First-principles data

a search for hops corrected in HSE06 (with a learned potential, which alone relaxed some or all structures) run on Mo2Al4O9 (space group C2/m) finished: copper interstitial migration energy along the most favorable pathway (HSE06) = 0.13 eV
r2SCAN+rVV10 run on OsAs4 (space group P2_1/c) finished: magnetic moment = 0.0 μB per atom
r²SCAN run on Ta6TlSe8 (space group P-6), neutral Tl-site vacancy (VTl) finished: vacancy-induced change in total magnetic moment = 0.00 μB
HSE06 run on TcHfY6Si8O28 (space group P1) finished: calculated band-gap energy = 3.3 eV